Calculated properties

tetragonal Ba₄Zr₃O₁₀ (I4/mmm) by r2SCAN meta-GGA => high-frequency dielectric constant ε∞ (r2SCAN) 4.32
MoSiSe2S2 (P3m1) by r2SCAN meta-GGA => high-frequency dielectric constant ε∞ (r2SCAN) 9.81
Cu4MoO5 (I-4) by r2SCAN meta-GGA => high-frequency dielectric constant ε∞ (r2SCAN) 7.87
orthorhombic RbKSi₆As₆ (Pmc2₁) by r2SCAN meta-GGA => high-frequency dielectric constant ε∞ (r2SCAN) 7.60
2H-MoSe₂ by r2SCAN meta-GGA => high-frequency dielectric constant ε∞ (r2SCAN) 13.11; vs experiment: electronic permittivity 17.1 (2H, in the basal plane, infrared reflectivity)
orthorhombic MgBeSiO₄ (Cmcm) by r2SCAN meta-GGA => high-frequency dielectric constant ε∞ (r2SCAN) 2.86
tetragonal Rb₂ZnSnSe₄ (I4̄2m) by r2SCAN meta-GGA => high-frequency dielectric constant ε∞ (r2SCAN) 4.99
MgPtO3 (R-3) by r2SCAN meta-GGA => high-frequency dielectric constant ε∞ (r2SCAN) 5.33